Relaxed structures from a DFT study of Se on C's site at the intrinsic stacking fault on (111) in C (Fd-3m)

They can include metastable forms, forms that only their symmetry keeps from distorting, and reference structures, such as a clean host or a free molecule. Many lattices were held, and may come from another functional. Learned potentials proposed many of the starting structures, and made any amorphous part.

A periodic cell with the fault and a point defect at one site (263 C and 1 Se atoms), relaxed in r2SCAN:
264
Lattice="7.5537 -4.3611 0 0 8.7223 0 0 0 22.6721" pbc="T T T"
C 0.968 2.348 1.248
C 7.533 -4.344 1.486
C 6.234 -2.159 1.483
C 2.493 -0.137 1.464
C 5.013 0.013 1.507
C 7.504 0.041 1.483
C 6.293 2.199 1.51
C 3.882 2.27 1.464
C 2.492 4.37 1.486
C 5.032 4.393 1.508
C 1.229 6.529 1.508
C 3.76 6.534 1.51
C 5.016 -2.896 2.019
C 7.48 -2.867 1.957
C 3.774 -0.745 2.034
C 6.27 -0.713 2.016
C 5.05 1.464 2.034
C 7.534 1.464 2.019
C 6.289 3.649 2.022
C 1.187 3.677 1.957
C 3.786 3.671 2.027
C 2.502 5.812 2.022
C 1.231 7.968 2.027
Se 2.362 1.543 2.152
C 5.061 -2.919 3.575
C 3.806 -0.753 3.607
C 1.288 -0.744 3.596
C 6.314 -0.738 3.571
C 5.072 1.441 3.607
C 0.055 1.457 3.554
C 1.283 3.584 3.554
C 3.806 3.617 3.596
C 6.322 3.628 3.576
C 0.022 5.798 3.575
C 2.536 5.794 3.576
C 2.652 1.376 3.965
C 6.335 -3.646 4.082
C 5.066 -1.476 4.1
C 6.329 0.711 4.1
C 0.031 2.889 4.081
C 5.069 2.895 4.104
C 1.289 5.058 4.082
C 3.803 5.072 4.097
C 2.545 7.245 4.105
C 0.027 7.253 4.097
C 1.306 0.693 4.186
C 3.87 0.672 4.221
C 2.571 2.883 4.187
C 6.332 -3.651 5.639
C 0.035 2.887 5.638
C 1.292 5.064 5.639
C 3.808 5.072 5.646
C 0.029 7.249 5.646
C 5.075 -1.477 5.653
C 1.282 0.693 5.695
C 3.864 0.676 5.727
C 6.334 0.704 5.653
C 2.558 2.904 5.696
C 5.073 2.89 5.653
C 2.551 7.245 5.653
C 3.811 -2.201 6.162
C 6.331 -2.202 6.156
C 2.561 -0.033 6.194
C 5.096 -0.035 6.207
C 1.29 2.162 6.178
C 3.826 2.159 6.195
C 6.329 2.16 6.162
C 0.037 4.34 6.156
C 5.07 4.345 6.156
C 2.552 4.352 6.178
C 1.289 6.519 6.156
C 0.025 8.697 6.178
C 3.807 -2.198 7.704
C 6.326 -2.199 7.702
C 2.55 -0.025 7.718
C 5.082 -0.027 7.728
C 1.285 2.165 7.71
C 3.814 2.164 7.718
C 6.325 2.163 7.704
C 0.032 4.342 7.702
C 5.065 4.346 7.701
C 2.547 4.352 7.711
C 1.286 6.523 7.701
C 0.022 8.701 7.711
C 5.064 -2.924 8.214
C 3.81 -0.748 8.227
C 6.331 -0.748 8.227
C 0.026 1.436 8.219
C 2.547 1.436 8.221
C 5.07 1.435 8.227
C 1.287 3.62 8.219
C 3.806 3.622 8.22
C 6.319 3.617 8.219
C 0.028 5.798 8.214
C 2.545 5.802 8.219
C 1.284 7.976 8.22
C 5.057 -2.92 9.752
C 3.799 -0.742 9.757
C 6.321 -0.743 9.758
C 0.02 1.441 9.754
C 2.538 1.441 9.754
C 5.059 1.441 9.757
C 1.28 3.623 9.754
C 3.798 3.625 9.754
C 6.313 3.621 9.754
C 0.021 5.802 9.752
C 2.538 5.805 9.754
C 1.278 7.981 9.754
C 2.536 -1.465 10.271
C 5.056 -1.466 10.272
C 1.277 0.715 10.269
C 3.796 0.715 10.27
C 6.315 0.714 10.272
C 0.021 2.895 10.273
C 2.537 2.898 10.269
C 5.054 2.897 10.271
C 1.277 5.078 10.269
C 3.795 5.079 10.269
C 6.312 5.077 10.269
C 0.017 7.257 10.269
C 6.304 -3.64 11.827
C 2.527 -1.459 11.827
C 5.046 -1.46 11.828
C 1.268 0.72 11.826
C 3.786 0.721 11.827
C 6.305 0.72 11.828
C 0.011 2.901 11.828
C 2.528 2.902 11.826
C 5.045 2.902 11.827
C 1.268 5.082 11.827
C 3.786 5.083 11.827
C 0.009 7.262 11.827
C 5.043 -2.912 12.347
C 3.784 -0.731 12.347
C 6.303 -0.732 12.348
C 0.007 1.449 12.347
C 2.525 1.45 12.346
C 5.043 1.449 12.347
C 1.267 3.63 12.347
C 3.784 3.631 12.347
C 6.302 3.63 12.347
C 0.007 5.81 12.347
C 2.525 5.811 12.347
C 1.265 7.991 12.347
C 5.034 -2.906 13.903
C 7.552 -2.907 13.904
C 1.256 -0.726 13.904
C 3.774 -0.726 13.903
C 6.293 -0.726 13.904
C 2.515 1.455 13.903
C 5.033 1.455 13.903
C 7.551 1.455 13.904
C 1.257 3.636 13.904
C 3.775 3.636 13.904
C 6.292 3.635 13.904
C 2.516 5.816 13.903
C 6.29 -3.632 14.419
C 2.513 -1.451 14.419
C 5.031 -1.451 14.419
C 7.549 -1.451 14.42
C 1.254 0.729 14.419
C 3.771 0.73 14.418
C 6.29 0.73 14.419
C 2.513 2.91 14.419
C 5.031 2.91 14.42
C 7.549 2.91 14.42
C 1.254 5.091 14.419
C 3.772 5.091 14.419
C 6.282 -3.627 15.953
C 2.505 -1.447 15.953
C 5.022 -1.446 15.952
C 7.541 -1.446 15.953
C 1.246 0.734 15.953
C 3.763 0.735 15.951
C 6.281 0.735 15.952
C 2.505 2.915 15.953
C 5.023 2.915 15.954
C 7.541 2.914 15.953
C 1.246 5.095 15.953
C 3.764 5.095 15.953
C 3.762 -2.172 16.465
C 6.278 -2.172 16.463
C 2.502 0.009 16.465
C 5.017 0.011 16.461
C 7.538 0.01 16.463
C 1.244 2.189 16.465
C 3.761 2.19 16.465
C 6.279 2.189 16.465
C 2.504 4.37 16.464
C 5.021 4.37 16.465
C 7.539 4.369 16.464
C 1.244 6.55 16.465
C 3.754 -2.168 18.001
C 6.27 -2.167 17.996
C 2.495 0.012 18.001
C 5.008 0.016 17.993
C 7.529 0.015 17.996
C 1.237 2.193 18
C 3.754 2.194 18.001
C 6.272 2.194 18.001
C 2.497 4.374 17.998
C 5.015 4.374 18
C 7.531 4.373 17.998
C 1.237 6.553 18
C 5.011 -2.893 18.512
C 7.527 -2.895 18.507
C 3.75 -0.712 18.511
C 6.261 -0.707 18.499
C 2.494 1.467 18.513
C 5.009 1.469 18.512
C 7.529 1.468 18.512
C 3.755 3.649 18.511
C 6.272 3.648 18.512
C 1.235 3.651 18.507
C 2.494 5.828 18.512
C 1.235 8.007 18.511
C 5.004 -2.889 20.049
C 7.516 -2.888 20.038
C 6.249 -0.7 20.024
C 7.522 1.472 20.049
C 1.223 3.657 20.038
C 3.749 3.654 20.047
C 6.267 3.652 20.049
C 2.488 5.83 20.049
C 1.228 8.009 20.047
C 3.743 -0.71 20.05
C 2.487 1.471 20.051
C 5.004 1.474 20.05
C 7.493 -1.419 20.517
C 6.262 -3.616 20.561
C 4.997 -1.432 20.557
C 1.224 0.741 20.553
C 3.744 0.745 20.569
C 6.257 0.749 20.557
C 2.488 2.931 20.553
C 5.009 2.929 20.56
C 7.523 2.923 20.564
C 1.227 5.107 20.561
C 3.748 5.106 20.564
C 2.486 7.281 20.56
C 7.477 -1.409 22.019
C 6.259 -3.613 22.1
C 4.994 -1.434 22.099
C 1.211 0.747 22.084
C 3.746 0.744 22.116
C 6.256 0.753 22.1
C 2.476 2.939 22.084
C 5.012 2.934 22.098
C 7.523 2.924 22.107
C 1.222 5.108 22.1
C 3.747 5.106 22.107
C 2.483 7.275 22.098
C 1.156 2.24 22.506
C 6.243 -2.154 22.596
C 2.483 0.002 22.609
C 5.004 0.018 22.626
C 7.504 0.031 22.596
C 3.757 2.209 22.609
C 6.266 2.2 22.625
C 2.487 4.381 22.615
C 5.009 4.383 22.624
C 7.521 4.377 22.615
C 1.226 6.553 22.624
C 3.745 6.556 22.625

A periodic cell with the fault and a point defect at one site (263 C and 1 Se atoms), relaxed in r2SCAN:
264
Lattice="7.5537 -4.3611 0 0 8.7223 0 0 0 22.6721" pbc="T T T"
C 4.066 2.346 1.249
C 3.806 -2.195 1.509
C 6.295 -2.164 1.511
C 2.541 -0.138 1.466
C 0.021 0.011 1.508
C 5.054 0.015 1.487
C 6.354 2.2 1.485
C 1.152 2.268 1.466
C 0.003 4.392 1.509
C 2.542 4.368 1.488
C 5.084 4.401 1.485
C 1.275 6.532 1.511
C 5.055 -2.898 2.02
C 7.538 -2.899 2.035
C 3.803 -0.755 2.028
C 6.299 -0.714 2.024
C 5.108 1.492 1.958
C 6.318 3.646 2.017
C 1.248 3.669 2.028
C 3.847 3.676 1.958
C 0.019 5.824 2.02
C 2.532 5.81 2.024
C 1.26 7.976 2.036
Se 2.672 1.542 2.153
C 7.517 -2.922 3.608
C 3.747 -0.745 3.597
C 6.267 -0.734 3.577
C 7.527 1.441 3.576
C 4.98 1.455 3.555
C 1.229 3.615 3.597
C 3.751 3.583 3.555
C 6.274 3.621 3.573
C 2.499 5.792 3.577
C 5.012 5.796 3.576
C 1.229 7.968 3.608
C 2.383 1.374 3.967
C 5.008 -1.47 4.099
C 7.519 -1.467 4.106
C 6.253 0.714 4.083
C 5.004 2.888 4.083
C 7.522 2.884 4.102
C 1.232 5.07 4.099
C 3.746 5.056 4.083
C 6.26 5.071 4.102
C 2.49 7.244 4.106
C 1.165 0.671 4.223
C 3.729 0.691 4.188
C 2.464 2.881 4.188
C 5.006 -1.475 5.648
C 6.257 0.708 5.64
C 5 2.886 5.64
C 1.227 5.07 5.648
C 3.743 5.062 5.64
C 7.516 -1.472 5.655
C 1.172 0.675 5.729
C 3.754 0.691 5.697
C 2.477 2.903 5.697
C 7.514 2.882 5.655
C 6.255 5.064 5.655
C 2.484 7.243 5.655
C 6.26 -2.202 6.164
C 2.474 -0.034 6.196
C 5.011 -0.027 6.18
C 7.519 -0.017 6.158
C 1.209 2.157 6.196
C 3.745 2.161 6.179
C 6.258 2.157 6.158
C 4.999 4.339 6.158
C 7.493 4.324 6.208
C 2.483 4.35 6.18
C 1.224 6.52 6.164
C 3.746 6.518 6.158
C 6.264 -2.2 7.706
C 2.485 -0.027 7.72
C 5.013 -0.023 7.712
C 7.524 -0.017 7.702
C 1.221 2.163 7.72
C 3.75 2.163 7.711
C 6.263 2.16 7.703
C 5.004 4.341 7.704
C 7.507 4.332 7.729
C 2.488 4.35 7.712
C 1.228 6.522 7.706
C 3.749 6.521 7.702
C 7.519 -2.928 8.229
C 3.751 -0.748 8.222
C 6.27 -0.746 8.221
C 2.488 1.435 8.223
C 5.01 1.434 8.22
C 7.525 1.436 8.216
C 1.229 3.62 8.222
C 3.749 3.619 8.22
C 6.258 3.611 8.229
C 2.49 5.8 8.221
C 5.008 5.796 8.216
C 1.225 7.973 8.229
C 7.529 -2.922 9.759
C 3.757 -0.743 9.755
C 6.276 -0.742 9.755
C 2.497 1.439 9.756
C 5.016 1.439 9.755
C 7.532 1.44 9.753
C 1.237 3.622 9.755
C 3.756 3.621 9.755
C 6.268 3.617 9.76
C 2.497 5.803 9.755
C 5.014 5.8 9.753
C 1.236 7.979 9.759
C 5.018 -1.468 10.27
C 7.535 -1.466 10.273
C 1.239 0.713 10.272
C 3.759 0.713 10.27
C 6.276 0.713 10.27
C 2.499 2.895 10.27
C 5.015 2.893 10.274
C 7.532 2.893 10.273
C 1.24 5.076 10.27
C 3.758 5.076 10.271
C 6.273 5.074 10.273
C 2.499 7.255 10.273
C 5.026 -1.462 11.828
C 7.544 -1.461 11.829
C 1.249 0.719 11.828
C 3.767 0.718 11.828
C 6.285 0.719 11.828
C 2.508 2.9 11.828
C 5.024 2.899 11.83
C 7.543 2.899 11.829
C 1.249 5.081 11.828
C 3.767 5.08 11.828
C 6.284 5.079 11.829
C 2.508 7.26 11.829
C 7.546 -2.914 12.348
C 3.769 -0.734 12.348
C 6.287 -0.734 12.348
C 2.51 1.447 12.347
C 5.028 1.447 12.348
C 7.546 1.447 12.348
C 1.251 3.628 12.348
C 3.769 3.628 12.348
C 6.286 3.627 12.349
C 2.51 5.808 12.348
C 5.028 5.808 12.348
C 1.251 7.989 12.348
C 5.037 -2.909 13.905
C 1.26 -0.728 13.905
C 3.778 -0.728 13.905
C 6.296 -0.728 13.905
C 0.002 1.453 13.905
C 2.52 1.453 13.904
C 5.037 1.452 13.905
C 1.26 3.633 13.905
C 3.778 3.633 13.905
C 6.296 3.633 13.905
C 0.001 5.813 13.905
C 2.519 5.813 13.905
C 6.299 -3.634 14.421
C 2.522 -1.454 14.421
C 5.039 -1.454 14.421
C 1.263 0.727 14.42
C 3.78 0.727 14.421
C 6.298 0.727 14.421
C 0.003 2.908 14.421
C 2.521 2.908 14.421
C 5.039 2.907 14.421
C 1.262 5.088 14.421
C 3.78 5.088 14.421
C 0.004 7.269 14.421
C 6.307 -3.629 15.954
C 2.529 -1.449 15.955
C 5.047 -1.45 15.955
C 1.272 0.732 15.953
C 3.788 0.731 15.955
C 6.306 0.731 15.954
C 0.011 2.912 15.955
C 2.529 2.912 15.955
C 5.047 2.912 15.955
C 1.27 5.093 15.955
C 3.788 5.093 15.954
C 0.012 7.274 15.954
C 3.79 -2.175 16.466
C 6.309 -2.174 16.466
C 0.017 0.008 16.463
C 2.532 0.006 16.466
C 5.049 0.005 16.466
C 1.273 2.187 16.466
C 3.79 2.186 16.466
C 6.31 2.187 16.465
C 0.013 4.367 16.466
C 2.531 4.367 16.466
C 5.05 4.368 16.465
C 1.273 6.548 16.466
C 3.797 -2.171 18.002
C 6.316 -2.17 18.002
C 0.026 0.013 17.995
C 2.539 0.01 18.002
C 5.056 0.009 18
C 1.28 2.192 18.002
C 3.798 2.191 18.002
C 6.318 2.192 17.998
C 0.02 4.372 18.002
C 2.537 4.372 18
C 5.059 4.373 17.998
C 1.28 6.552 18.002
C 5.059 -2.896 18.513
C 1.284 -0.714 18.513
C 3.8 -0.718 18.513
C 6.316 -0.715 18.513
C 0.025 1.467 18.513
C 2.54 1.465 18.515
C 5.061 1.464 18.509
C 1.28 3.647 18.513
C 3.8 3.648 18.509
C 6.327 3.652 18.501
C 0.023 5.827 18.513
C 2.54 5.825 18.513
C 3.806 -0.715 20.048
C 5.071 1.471 20.04
C 1.285 3.652 20.049
C 3.811 3.654 20.04
C 6.339 3.659 20.026
C 5.066 -2.892 20.051
C 1.291 -0.712 20.052
C 6.321 -0.711 20.05
C 0.03 1.472 20.052
C 2.547 1.469 20.052
C 0.03 5.831 20.051
C 2.546 5.827 20.05
C 5.095 2.94 20.519
C 6.331 -3.614 20.558
C 2.548 -1.444 20.562
C 5.064 -1.44 20.566
C 1.29 0.743 20.57
C 3.81 0.738 20.555
C 6.326 0.743 20.562
C 0.025 2.927 20.562
C 2.546 2.928 20.555
C 1.286 5.104 20.566
C 3.807 5.105 20.562
C 0.037 7.288 20.558
C 5.111 2.95 22.02
C 6.332 -3.61 22.101
C 2.551 -1.449 22.099
C 5.065 -1.44 22.109
C 1.288 0.742 22.117
C 3.823 0.745 22.085
C 6.329 0.746 22.101
C 0.022 2.932 22.099
C 2.558 2.937 22.085
C 1.287 5.104 22.109
C 3.812 5.106 22.101
C 0.041 7.286 22.101
C 3.878 2.238 22.508
C 3.808 -2.171 22.626
C 6.322 -2.163 22.626
C 0.03 0.016 22.628
C 2.551 0 22.61
C 5.067 0.014 22.616
C 1.277 2.207 22.61
C 6.345 2.205 22.597
C 0.025 4.381 22.626
C 2.547 4.379 22.616
C 5.084 4.391 22.597
C 1.289 6.554 22.626

A periodic cell with the fault and a point defect at one site (263 C and 1 Se atoms), relaxed in r2SCAN:
264
Lattice="7.5537 -4.3611 0 0 8.7223 0 0 0 22.6721" pbc="T T T"
C 2.518 -0.335 1.248
C 6.268 -2.199 1.508
C 5.031 -0.025 1.486
C 7.538 -0.01 1.509
C 1.128 2.228 1.464
C 3.907 2.228 1.464
C 6.321 2.162 1.508
C 2.518 4.336 1.506
C 5.051 4.351 1.509
C 1.247 6.479 1.483
C 3.788 6.479 1.483
C 0.005 8.697 1.486
C 7.516 -2.917 2.026
C 3.778 -0.81 1.957
C 6.284 -0.738 2.022
C 5.072 1.444 2.026
C 1.242 3.642 2.034
C 3.793 3.642 2.034
C 6.305 3.623 2.022
C 0 5.793 2.018
C 2.518 5.787 2.016
C 5.035 5.793 2.018
C 1.257 7.912 1.957
Se 2.518 1.275 2.151
C 5.032 -2.879 3.575
C 1.289 -0.681 3.554
C 3.746 -0.68 3.554
C 6.286 -0.7 3.575
C 0 1.488 3.595
C 5.035 1.488 3.595
C 1.251 3.673 3.607
C 3.784 3.673 3.607
C 6.303 3.661 3.575
C 0.003 5.843 3.575
C 2.517 5.838 3.571
C 2.517 1.609 3.965
C 6.295 -3.603 4.097
C 2.517 -1.417 4.081
C 5.024 -1.413 4.081
C 7.547 -1.419 4.104
C 6.294 0.758 4.097
C 5.042 2.943 4.104
C 1.255 5.126 4.1
C 3.78 5.125 4.1
C 0.01 7.31 4.081
C 1.253 0.785 4.186
C 3.782 0.785 4.186
C 2.517 3.016 4.221
C 6.292 -3.599 5.646
C 2.517 -1.414 5.638
C 5.031 -1.413 5.638
C 6.296 0.762 5.646
C 0.004 7.309 5.638
C 7.549 -1.413 5.653
C 1.241 0.763 5.695
C 3.794 0.763 5.695
C 5.039 2.948 5.653
C 2.517 3.008 5.727
C 1.258 5.133 5.653
C 3.777 5.133 5.653
C 7.544 -4.327 6.178
C 3.776 -2.138 6.156
C 6.29 -2.143 6.156
C 2.517 0.036 6.178
C 5.045 0.034 6.178
C 1.252 2.234 6.195
C 3.782 2.234 6.195
C 6.298 2.218 6.156
C -0.001 4.401 6.162
C 2.517 4.431 6.207
C 5.035 4.401 6.162
C 1.258 6.584 6.156
C 7.546 -4.332 7.711
C 3.776 -2.144 7.702
C 6.291 -2.148 7.701
C 2.517 0.031 7.71
C 5.042 0.029 7.71
C 1.253 2.221 7.718
C 3.781 2.221 7.718
C 6.296 2.213 7.7
C -0.001 4.396 7.704
C 2.517 4.415 7.727
C 5.035 4.396 7.704
C 1.258 6.578 7.702
C 5.034 -2.875 8.214
C 7.549 -2.876 8.22
C 1.256 -0.696 8.219
C 3.778 -0.696 8.219
C 6.296 -0.697 8.219
C 2.517 1.487 8.221
C 5.039 1.485 8.22
C 1.257 3.673 8.227
C 3.777 3.673 8.227
C 6.292 3.664 8.219
C 0 5.847 8.214
C 2.517 5.856 8.227
C 5.034 -2.883 9.752
C 7.55 -2.884 9.754
C 1.257 -0.703 9.754
C 3.777 -0.703 9.754
C 6.296 -0.705 9.754
C 2.517 1.478 9.754
C 5.037 1.477 9.754
C 1.257 3.661 9.757
C 3.777 3.661 9.757
C 6.292 3.657 9.753
C 0 5.839 9.752
C 2.517 5.845 9.758
C 6.293 -3.614 10.269
C 2.517 -1.43 10.273
C 5.036 -1.433 10.269
C 7.553 -1.433 10.271
C 1.257 0.748 10.269
C 3.777 0.748 10.269
C 6.295 0.747 10.269
C 2.517 2.93 10.27
C 5.035 2.928 10.271
C 7.552 2.928 10.269
C 1.258 5.112 10.272
C 3.776 5.112 10.271
C 6.293 -3.624 11.826
C 2.517 -1.441 11.828
C 5.035 -1.443 11.827
C 7.553 -1.443 11.827
C 1.257 0.738 11.826
C 3.776 0.738 11.826
C 6.295 0.738 11.826
C 2.517 2.919 11.827
C 5.035 2.918 11.827
C 7.552 2.918 11.827
C 1.258 5.1 11.828
C 3.776 5.1 11.828
C 5.035 -2.899 12.347
C 7.552 -2.899 12.346
C 1.258 -0.718 12.347
C 3.776 -0.718 12.347
C 6.294 -0.719 12.347
C 2.517 1.462 12.346
C 5.035 1.462 12.346
C 7.553 1.462 12.347
C 1.258 3.643 12.347
C 3.776 3.643 12.347
C 6.294 3.643 12.347
C 2.517 5.824 12.347
C 7.553 -2.91 13.903
C 3.776 -0.729 13.903
C 6.294 -0.729 13.903
C 2.517 1.451 13.903
C 5.035 1.451 13.903
C 7.553 1.452 13.903
C 1.258 3.632 13.903
C 3.776 3.632 13.903
C 6.294 3.632 13.903
C 2.517 5.813 13.904
C 5.035 5.813 13.903
C 1.258 7.993 13.904
C 5.035 -1.458 14.419
C 7.553 -1.459 14.419
C 1.258 0.722 14.419
C 3.776 0.722 14.419
C 6.294 0.722 14.419
C 2.517 2.901 14.418
C 5.035 2.902 14.419
C 7.553 2.903 14.419
C 1.258 5.083 14.419
C 3.776 5.083 14.419
C 6.294 5.083 14.419
C 2.517 7.264 14.419
C 5.035 -1.468 15.952
C 7.553 -1.468 15.953
C 1.258 0.713 15.953
C 3.776 0.713 15.953
C 6.294 0.713 15.953
C 2.517 2.892 15.951
C 5.035 2.893 15.953
C 7.553 2.894 15.953
C 1.258 5.073 15.952
C 3.776 5.073 15.952
C 6.293 5.074 15.953
C 2.517 7.254 15.953
C 6.293 -2.197 16.465
C 2.517 -0.016 16.465
C 5.036 -0.016 16.464
C 7.553 -0.017 16.465
C 1.258 2.163 16.465
C 3.776 2.163 16.464
C 6.294 2.164 16.465
C 2.517 4.341 16.461
C 5.035 4.344 16.465
C 7.552 4.345 16.464
C 1.257 6.524 16.463
C 3.777 6.524 16.463
C 6.293 -2.204 18
C 2.517 -0.025 18
C 5.036 -0.024 17.998
C 7.553 -0.025 18.001
C 1.258 2.155 18.001
C 3.777 2.155 18
C 6.295 2.157 18
C 2.517 4.331 17.993
C 5.035 4.336 18.001
C 7.552 4.337 17.998
C 1.258 6.514 17.996
C 3.777 6.514 17.996
C 7.551 -2.933 18.511
C 3.778 -0.755 18.507
C 6.293 -0.752 18.512
C 2.517 1.427 18.513
C 5.037 1.428 18.511
C 1.258 3.605 18.512
C 3.776 3.605 18.511
C 6.295 3.609 18.512
C -0.001 5.787 18.512
C 2.517 5.776 18.499
C 5.035 5.787 18.512
C 1.256 7.967 18.507
C 7.55 -2.94 20.047
C 3.778 -0.768 20.038
C 6.293 -0.759 20.049
C 5.039 1.421 20.047
C 6.296 3.603 20.049
C 0 5.78 20.049
C 2.517 5.763 20.024
C 5.035 5.78 20.049
C 1.257 7.954 20.038
C 2.517 1.42 20.051
C 1.257 3.598 20.05
C 3.778 3.598 20.05
C 2.517 7.2 20.517
C 5.036 -1.49 20.56
C 7.548 -1.486 20.56
C 1.253 0.691 20.553
C 3.782 0.691 20.553
C 6.295 0.694 20.564
C 2.517 2.871 20.568
C 5.041 2.875 20.56
C 7.553 2.871 20.56
C 1.258 5.045 20.557
C 3.777 5.045 20.557
C 6.293 5.055 20.564
C 2.517 7.181 22.019
C 5.035 -1.494 22.1
C 7.542 -1.486 22.098
C 1.252 0.676 22.084
C 3.783 0.676 22.084
C 6.296 0.693 22.107
C 2.518 2.873 22.116
C 5.047 2.875 22.097
C 1.255 5.042 22.099
C 3.78 5.042 22.099
C 6.293 5.054 22.107
C 0.001 7.228 22.1
C 2.518 -0.118 22.506
C 6.288 -2.214 22.624
C 5.038 -0.036 22.614
C 7.55 -0.034 22.624
C 6.3 2.147 22.624
C 1.243 2.15 22.609
C 3.792 2.15 22.609
C 2.518 4.326 22.626
C 5.039 4.328 22.624
C 7.551 4.325 22.614
C 1.256 6.484 22.596
C 3.779 6.484 22.596
